DFT results

r2SCAN+rVV10 gives ScNbS4 (space group C2/m, monoclinic) an out-of-plane distance between a layer's outermost nuclei of 2.87 Å, a lattice strain on going from bulk to free-standing monolayer of 0.0 %, a centre-to-centre layer separation in the crystal of 5.75 Å and a shortest interlayer contact of 3.51 Å.

r2SCAN+rVV10 gives HgC4N3H5Cl2(011) surface (space group P21/m, monoclinic) (terminated by Cl (out of HCl2), with Hg beneath and, on the other side, H-terminated, with NH2, HCl (out of HCl2) and C3N beneath) a mean surface energy γ of 0.18 J/m2 and an azimuthally averaged mean surface stress (tensile > 0) of 0.0 N/m.

r2SCAN with HSE06 band edges gives an Y monovacancy (V_Y) in Y4N2S3 (space group Pnnm, orthorhombic) (Wyckoff position 4g (0.28, 0.16, 0)) a ZPL (e⁻ capture at q = 0) of 1.11 eV, a lattice relaxation energy for electron capture by the 0 charge state of 0.71 eV, a mean phonon energy Eph for capture of an electron by the 0 charge state of 47 meV, a lower bound on the Huang–Rhys factor S for electron capture in charge state 0 of 15.0 and a classical nonradiative multiphonon (NMP) barrier for electron capture in charge state 0 of 0.06 eV.

r²SCAN predicts that BaSi6N8(110) surface (space group Imm2, orthorhombic) (terminated by half a layer of Ba, with N beneath, from the bulk band edges) has an ionization potential (IP) of 4.3 eV.

r2SCAN+rVV10 gives HfS3 (space group Cmcm) a monolayer IP of 6.25 eV, an electron affinity EEA of the free-standing monolayer of 4.78 eV, an out-of-plane distance between a layer's outermost nuclei of 5.87 Å, a centre-to-centre layer separation in the crystal of 9.10 Å and a shortest interlayer contact of 3.70 Å.

r²SCAN gives E-phase Mg3Cr2Al18(110) surface (terminated by 5 Al, with 2 Al beneath and, on the other side, Mg2CrAl4-terminated, with 5 Al beneath) a mean surface energy γ of 1.20 J/m2 and an azimuthally averaged mean surface stress (tensile > 0) of 1.3 N/m.

r2SCAN+U gives the (001) surface of Sr2Cr3O8 (space group P-1) (ending in Sr over 4 O) a change in distance of the outermost Sr atoms from the slab midplane on relaxation of -0.35 Å.

r2SCAN+rVV10 predicts that SiAsSe3(10-17) surface (space group R-3, rhombohedral) (Se-terminated, with Se (out of SiSe), Si (out of SiSe), Se, As and Se beneath) has a computed surface band gap of 1.23 eV.

r²SCAN gives a self-trapped hole (STH) in Sr2MgMoO6 (space group I4/m, tetragonal) an EST of 0.55 eV, an energy level above the valence band maximum of 1.76 eV, a lattice distortion energy of 1.21 eV and a hopping barrier of 0.28 eV.

r2SCAN with HSE06 band edges predicts that a La dopant on a Ca site (La_Ca) in SrCa2O3 (space group P-3m1, trigonal) has an ε(+/0) − Ev of 4.97 eV and a donor ionization energy (+/0) of 0.03 eV.

r2SCAN with HSE06 band edges predicts that a Gd dopant on a Ca site (Gd_Ca) in Ca2NF (space group Fd-3m, cubic) has a number of unpaired electrons outside 4f shells in charge state +1 of 0.00, a number of unpaired electrons outside 4f shells in charge state 0 of 1 and a number of unpaired electrons outside 4f shells in charge state -1 of 0.00.

r2SCAN with HSE06 band edges predicts that a Si dopant on a P site (Si_P) in marcasite-type FeP2 has an ε(+/0) − Ev of 0.41 eV, a donor ionization energy (+/0) of 1.16 eV, an acceptor ionization energy (0/-) of 0.69 eV and an Ec − ε(0/-) of 0.88 eV.

r2SCAN+U predicts that NiAs2O6(10-11) surface (space group P-31m, trigonal) (O-terminated, with O and As beneath) has a surface energy σ of 1.1 J/m2.

HSE predicts that a B dopant on a C site paired with a Cl dopant on a C site (B_C–Cl_C) in 4H-SiC (space group P63mc, hexagonal) has a total magnetization for charge state q = +2 of 0 Bohr magnetons, a total magnetization for charge state q = +1 of 1 Bohr magnetons, a total magnetization for charge state q = 0 of 0 Bohr magnetons, a total magnetization for charge state q = -1 of 1 Bohr magnetons and a total magnetization for charge state q = -2 of 0 Bohr magnetons.

r2SCAN+rVV10 predicts that C12H8Cl2CoN4S2(100) surface (space group P-1, triclinic) (terminated by half a layer of H, with CH (out of C2HS), Cl, half a layer of C, CS, H, C, N, HN, C, C, Co, C, C, HN, N, C, H, H, CS, Cl, 2 C, Cl, H, C, C2HS, 2 C, N, 2 H and CHN beneath and, on the other side, H-terminated, with Cl, half a layer of C, H, C, CS (out of C2HS), 2 C, N, half a layer of H and CHN beneath) has a mean surface energy γ of 0.18 J/m2 and an azimuthally averaged mean surface stress (tensile > 0) of 0.0 N/m.

r²SCAN gives La2ZrS5(100) surface (space group Pnma, orthorhombic) (S-terminated, with S and 2 La beneath, from the bulk band edges) an EA of 3.3 eV.